At the B2GP-PLYP-D3(BJ)//ωB97X-D3(BJ) level, the gas-phase dissociative electron attachment e⁻ + Nb(tBu)F4 → Nb(tBu)F3⁻ + F (remark: not checked against measurements; a ground state's spin is unsure) shows a reaction threshold energy from thermochemistry at 0 K of 4.48 eV.
At the ωB97M-V//ωB97X-D3(BJ) level, the gas-phase ion-pair formation e⁻ + Mg(EtCp)(NH2) → Mg(NH2)⁺ + EtCp⁻ + e⁻ (remark: not checked against measurements) shows a reaction threshold energy from thermochemistry at 0 K of 8.87 eV.
According to r²SCAN-D4//ωB97X-D3(BJ), the gas-phase dissociative ionization e⁻ + WO(NMe2)2 → WO(NMe2) + NMe2⁺ (rearranged) + 2 e⁻ (remark: not checked against measurements) has a reaction threshold energy from thermochemistry at 0 K of 9.97 eV.
At the CCSD(T)//ωB97X-D3(BJ) level, the gas-phase dissociative ionization e⁻ + NbMe5 → NbMe4⁺ + CH3 + 2 e⁻ (remark: not checked against measurements) shows a reaction threshold energy from thermochemistry at 0 K of 8.20 eV.
According to PBE0-D3(BJ)//ωB97X-D3(BJ), the gas-phase dissociative ionization e⁻ + Hf(NMe2)2 → Hf(NMe2) + NMe2⁺ (rearranged) + 2 e⁻ (remark: not checked against measurements) has a reaction threshold energy from thermochemistry at 0 K of 9.70 eV.
According to ωB97M-V//ωB97X-D3(BJ), the gas-phase reaction e + Cr(CO)₅(N₂) → CO⁺ + Cr(CO)₄(N₂) + 2e has a reaction threshold energy from thermochemistry at 0 K of 15.75 eV.
At the PBE0-D3(BJ)//ωB97X-D3(BJ) level, the gas-phase dissociative electron attachment e⁻ + Mo(acac)3 → Mo(acac)2 + acac⁻ (acac: acetylacetonato) (remark: not checked against measurements) shows a reaction threshold energy from thermochemistry at 0 K of 1.28 eV.
According to PBE0-D3(BJ)//ωB97X-D3(BJ), the gas-phase dipolar dissociation e⁻ + SbCl₃·THF → SbCl₂·THF⁺ + Cl⁻ + e⁻ (thf: tetrahydrofuran) (remark: not checked against measurements) has a reaction threshold energy from thermochemistry at 0 K of 6.32 eV.
At the CCSD(T)//ωB97X-D3(BJ) level, the gas-phase dissociative ionization e⁻ + SnCl3(NHMe) → SnCl3⁺ + NHMe + 2 e⁻ (remark: not checked against measurements) shows a reaction threshold energy from thermochemistry at 0 K of 11.50 eV.
According to r²SCAN-D4//ωB97X-D3(BJ), the gas-phase dissociative electron attachment e⁻ + La(NCO)3 → La(NCO)2 + NCO⁻ (remark: not checked against measurements) has a reaction threshold energy from thermochemistry at 0 K of 1.71 eV.
According to ωB97M-V//ωB97X-D3(BJ), the gas-phase dissociative electron attachment e⁻ + Sc(NH2)(OEt)2 → Sc(OEt)2 + NH2⁻ (remark: not checked against measurements) has a reaction threshold energy from thermochemistry at 0 K of 3.59 eV.
At the PBE0-D3(BJ)//ωB97X-D3(BJ) level, the gas-phase ion-pair formation e⁻ + W(vtms)(CO)4 → W(CO)4⁻ + SiMe3(vinyl)⁺ + e⁻ (vtms: vinyltrimethylsilane) (remark: not checked against measurements) shows a reaction threshold energy from thermochemistry at 0 K of 8.97 eV.